{"compound": "copper zinc aluminum telluride (CuZn2AlTe4)", "space_group": "#121", "method": "PET-OMat-S (machine-learned potential)", "stiffness matrix element C44 [GPa]": 30.73, "Poisson's ratio νH in the Hill approximation": 0.295, "longitudinal wave velocity of the polycrystalline aggregate [km/s]": 3.806, "transverse sound velocity vt of the polycrystalline aggregate [km/s]": 2.051, "Debye temperature ΘD from the average sound velocity [K]": 222.5}
{"compound": "MgNbPt2", "space_group": "P4/mmm", "method": "PET-OMAD-S (machine-learned potential)", "stiffness matrix element C44 [GPa]": 107.3, "Poisson's ratio νH in the Hill approximation": 0.286, "longitudinal wave velocity of the polycrystalline aggregate [km/s]": 4.485, "transverse sound velocity vt of the polycrystalline aggregate [km/s]": 2.457, "Debye temperature ΘD from the average sound velocity [K]": 326.0}
{"compound": "sodium thallium gallium fluoride (NaTl2GaF6)", "space_group": "#164", "method": "PET-MAD-S 1.6 (machine-learned potential)", "stiffness matrix element C44 [GPa]": 3.99, "Poisson's ratio νH in the Hill approximation": 0.241, "longitudinal wave velocity of the polycrystalline aggregate [km/s]": 2.128, "transverse sound velocity vt of the polycrystalline aggregate [km/s]": 1.243, "Debye temperature ΘD from the average sound velocity [K]": 157.5}
{"compound": "TiWNiAl intermetallic", "space_group": "#216", "method": "DFT (PBEsol)", "stiffness matrix element C44 [GPa]": 63.62, "directionally averaged bare plasma frequency [eV]": 4.001, "mean ρ0 × λ over crystal directions [10⁻¹⁶ Ω m²]": 8.167, "Poisson's ratio νH in the Hill approximation": 0.374, "longitudinal wave velocity of the polycrystalline aggregate [km/s]": 5.104, "transverse sound velocity vt of the polycrystalline aggregate [km/s]": 2.292}